First-principles data

| Compound | Case | Theory | Remark | Binding energy of the Rh 3d5/2 photoemission line (zero at the Fermi level, calibrated using one measured line) [eV] | Rhodium 3d5/2 core-electron binding energy shift (ΔCEBE) from the same level in the substrate [eV] | Initial-state component of the Rh 3d5/2 binding energy shift with respect to the substrate line [eV] | Final-state (screening) contribution to the Rh 3d5/2 binding energy shift from the substrate line [eV] |
|---|---|---|---|---|---|---|---|
| pristine rhodium (111) substrate | surface Rh atom (bonded to 9 Rh, and to O of the adsorbate; 0.1 Å above the adsorbate-free surface's top heavy atom) beside the adsorbed product of the step W(CO)5* → W(CO)4* + CO* (earlier: W(CO)6 dissociates at its bond to CO), adsorption density 1.01 nm⁻² | r2SCAN ΔSCF on r2SCAN+rVV10 geometries | its lab check passed, but had no case like this; the product may have lower forms | 306.82 | -0.40 | -0.45 | 0.05 |